Simulation summary

According to PET-MAD-S 1.6 (machine-learned potential), an arsenic-on-germanium substitution (As_Ge) (site 4 of 5) in Ge7Pb (Pmm2, #25) (1/28 substitution) has a ΔE_sub of 0.04 eV.
According to DFT-PBE, Hf substituting for Ta in TaNbRu2 (P4/mmm) (1 in 8) has a ΔE_sub of -0.62 eV.
At the DFT-PBE level, a phosphorus-on-sulfur substitution (P_S) in a sheet of SSe3SnTi (1/6 substitution) shows a ΔE_sub of 2.07 eV.
According to TPSS, an indium-on-vanadium substitution (In_V) in B2 MnV (1/16 substitution) (remark: doubtful: it includes the strain energy of another functional's geometry) has a ΔE_sub of 2.18 eV.
At the rVV10 level, a bromine-on-tellurium substitution (Br_Te) in PbSe2SnTe (R3m, #160) (1/7 substitution) shows a ΔE_sub of -1.55 eV.
According to DFT-r2SCAN, a niobium-on-hafnium substitution (Nb_Hf) (next to 1 S and 5 Se) in a sheet of Hf2S2Se4Zr (1/6 substitution) (remark: doubtful: it includes the strain energy of another functional's geometry) has a ΔE_sub of 2.25 eV.
At the PBEsol+D3 level, a selenium-on-antimony substitution (Se_Sb) (next to 4 Ga) in As4Ga3In3Sb2 (P3m1, #156) (1/6 substitution) (remark: doubtful: it includes the strain energy of another functional's geometry) shows a ΔE_sub of -0.31 eV.
At the DFT-PBEsol level, a ruthenium-on-tantalum substitution (Ru_Ta) in NbO5Ta (Pmc2_1, #26) (1/4 substitution) shows a ΔE_sub of 8.18 eV.
At the DFT-PBE level, a molybdenum-on-tungsten substitution (Mo_W) in tetragonal Si2W (I4/mmm, #139) (1/9 substitution) shows a ΔE_sub of -0.48 eV.
At the PET-OMAD-S (machine-learned potential) level, Ga substituting for Si in stishovite (SiO2) (P42/mnm) (1 in 8) shows a ΔE_sub of 4.89 eV.
According to LAK, an oxygen-on-nitrogen substitution (O_N) in delta-NW (P-6m2, #187) (1/18 substitution) (remark: doubtful: it includes the strain energy of another functional's geometry) has a ΔE_sub of -0.89 eV.
According to DFT-r2SCAN, Mo substituting for W (site 2 of 2) in TaW3Si8 (P4/mmm) (1 in 6) has a ΔE_sub of -0.40 eV.
According to DFT-r2SCAN, a selenium-on-arsenic substitution (Se_As) in NaCl-type AlAs (1/27 substitution) (remark: doubtful) has a ΔE_sub of -0.93 eV.
According to PET-OMat-S (machine-learned potential), a zinc-on-iron substitution (Zn_Fe) in Heusler AlFe2Mn (1/16 substitution) (remark: not the ground state) has a ΔE_sub of 0.67 eV.
At the PET-OMat-S (machine-learned potential) level, Al substituting for Zn in ZnO (F-43m) (1 in 16) shows a ΔE_sub of -2.79 eV.
According to r2SCAN+rVV10, Ti substituting for Cr in C15 NbCr2 (Fd-3m) (1 in 16) has a ΔE_sub of -0.30 eV.